Calculations on a surface Al atom (bonded to 2 F and 3 O; 1.1 Å below the adsorbate-free surface's top heavy atom) beside reacted CH2 (turned into CH2F (with F from the slab, on Al)) on α-Al2O3(0001) after fluorination, with 15.3 F atoms/nm² in bridge sites (coverage 0.73 per nm²) with HSE06 ΔSCF on r2SCAN+rVV10 geometries (remark: its lab check passed, but had no case like this; other products may be lower) yield a core-level Al 2p3/2 binding-energy shift (relative to the substrate's own line) of 0.48 eV.